At the r2SCAN level, La3NiPt (P21/m) shows a 5d-projected electron count per Pt site in the occupied bands of 8.9 and an E_F-referenced center of mass of the occupied Pt 5d partial DOS of -3.52 eV.
According to r2SCAN+rVV10, Ba2LaAlTe5 (Cmc2_1, #36) has a 5p-projected electron count per Ba site in the occupied bands of 6.0, a Ba 5p-band center vs. VBM (occupied states) of -12.86 eV, a 5d-projected electron count per La site in the occupied bands of 1.9, a 4f-projected electron count per La site in the occupied bands of 0.2, a La 4f-band center vs. VBM (occupied states) of -0.94 eV and a 3p-projected electron count per Al site in the occupied bands of 1.9.
According to r2SCAN, MgAg4Zn2Ga2 (C2/m, #12) has a 4p-projected electron count per Ga site in the occupied bands of 2.9 and an E_F-referenced center of mass of the occupied Ga 4p partial DOS of -3.69 eV.
According to r2SCAN, Nb3Mn8Zn (Cm, #8) has a 4d-projected electron count per Nb site in the occupied bands of 4.5, an E_F-referenced center of mass of the occupied Nb 4d partial DOS of -2.04 eV, a 3d-projected electron count per Mn site in the occupied bands of 5.7, an E_F-referenced center of mass of the occupied Mn 3d partial DOS of -2.78 eV, a 3d-projected electron count per Zn site in the occupied bands of 10 and an E_F-referenced center of mass of the occupied Zn 3d partial DOS of -7.12 eV.
At the r2SCAN level, LaTa3O9 (P2_1/m, #11) shows a 2p-projected electron count per O site in the occupied bands of 4.9 and an O 2p-band center vs. VBM (occupied states) of -2.13 eV.
At the r2SCAN+rVV10 level, Rb2KCdBr5 (I4/mcm, #140) shows a 4p-projected electron count per Br site in the occupied bands of 5.7 and a Br 4p-band center vs. VBM (occupied states) of -1.45 eV.
At the r2SCAN level, Ba2Au5In3 (P-4m2, #115) shows a 5p-projected electron count per Ba site in the occupied bands of 6.0, an E_F-referenced center of mass of the occupied Ba 5p partial DOS of -13.83 eV, a 5d-projected electron count per Au site in the occupied bands of 9.8, an E_F-referenced center of mass of the occupied Au 5d partial DOS of -4.29 eV, a 5s-projected electron count per In site in the occupied bands of 1.2 and an E_F-referenced center of mass of the occupied In 5s partial DOS of -5.75 eV.
According to r2SCAN, K2H2P2O6·H2O (P21/c) has a 3p-projected electron count per K site in the occupied bands of 6.0, a K 3p-band center vs. VBM (occupied states) of -11.24 eV, a 1s-projected electron count per H site in the occupied bands of 0.4, a H 1s-band center vs. VBM (occupied states) of -7.16 eV, a 3p-projected electron count per P site in the occupied bands of 1.6 and a P 3p-band center vs. VBM (occupied states) of -5.21 eV.